Calculated properties

[DFT-r2SCAN] ScAlO₃ in P6₃/mmc, (101̄1) facet: surface energy = 1.6 J/m2
[DFT-r2SCAN] MgZr4Al3C5Bi2 in P-6m2: net moment = 0.0 μB/atom
[r²SCAN+U] Sr8Fe7WO24 in Pm-3m: energy of formation = -2.4 eV/atom
[r²SCAN+rVV10] K₃BiSe₃ in P2₁3: energy of formation = -1.1 eV/atom
[DFT-r2SCAN] Sc9Ti2Ta2C11 in P1 (remark: the magnetic order is undecided): net moment = 0.0 μB/atom
[DFT-HSE06] Ag₂Au₃Sc₅O₁₀ in C2/m: theoretical band gap with spin-orbit coupling = 3.04 eV
[DFT-r2SCAN] GdNiO₃ in Pnma: theoretical band gap = 0.0 eV
[DFT-r2SCAN] In₂Ga₄O₉ in P3̄c1: net moment = 0.0 μB/atom
[DFT-PBEsol] ThTaN₃ in Pnma: net moment = 0.0 μB/atom
[DFT-r2SCAN] Y₂AlSi in P2₁/m: volume = 24 Å³/atom
[r²SCAN+rVV10] MgBe3Te4 in Pmn21: hole mass in the heaviest direction = 1.09 mₑ, holes' distance to the next band at their edge = 0.05 eV, holes' least distance to the next band, among the states near their edge = 0.00 eV, distance from the holes' edge to the other spin's = 0.00 eV
[r²SCANh] TlAgZn₁₄S₁₆ in Cm: theoretical band gap with spin-orbit coupling = 1.64 eV, density = 4.46 g/cm³, energy above competing phases = 20 meV/atom